Calculated properties

rVV10 gives Zn2MnI6 [P-31m, trigonal] a lowest optical phonon frequency at Γ (imaginary shown as negative) of 31.76 cm⁻¹.